Computed values

ZnTi5N6 (space group C2/m) by r2SCAN meta-GGA -> C46 6.6 GPa